DFT results

With DFT (r2SCAN), we obtain for Pd4InBi7 in P-43m a volume of 25.8 Å³ per atom.

Calculations on BaNb2MoO6 in Cmcm with DFT (r2SCAN) yield a volume of 14.6 Å³ per atom.

Calculations on CaSb2O4 in Pbcm with DFT (r2SCAN) yield a volume of 17.1 Å³ per atom.

With DFT (r2SCAN), we obtain for Ga5V4O16(PO4)·H2O in P1 a volume of 16.6 Å³ per atom.

With r2SCAN+rVV10, we obtain for Rh2BiSb in P21/m a volume of 19.4 Å³ per atom.

With DFT (r2SCAN), we obtain for Ru5Os3PdPt in R3m a volume of 14.0 Å³ per atom.

Calculations on GdY7Si8O28 in P1 with PBE0 yield a volume of 12.9 Å³ per atom.

With DFT-PBEsol, we obtain for CsSc2ZrTe2 in P4/mmm a volume of 27.7 Å³ per atom.

Calculations on ThTe2 in P-3m1 with DFT (r2SCAN) yield a volume of 42.2 Å³ per atom.

With r2SCAN+rVV10, we obtain for RbLa3Te4 in P6_3/mmc a volume of 36.9 Å³ per atom.

With LAK, we obtain for Sc24GeTe11S24 in Pmmm a volume of 25.9 Å³ per atom.

Calculations on FeCo2Pt in P4/mmm with DFT (r2SCAN) yield a volume of 12.4 Å³ per atom.

With r2SCAN+rVV10, we obtain for Al4BiSb3 in I-42m a volume of 29.8 Å³ per atom.

Calculations on InNb3O8 in Cmcm with DFT (r2SCAN) yield a volume of 15.5 Å³ per atom.

With hybrid DFT (HSE06), we obtain for Ag20Ge10OS20 in P-1 a volume of 22.5 Å³ per atom.

Calculations on BaBi2O4 in C2/c with r2SCAN+U yield a volume of 21.9 Å³ per atom.